DFT results

WC gives VRh2Ni (P4/mmm) (on the lattice of TiRh2Ni) a net magnetic moment μ of 0.00 μ_B/atom.

PBEsol predicts that Ga3PSb2 (P3m1) (with the lattice vectors of Ga3PAs2) has an electronic density of states near the Fermi level (within about 0.2 eV) of 0.048 states/eV per atom.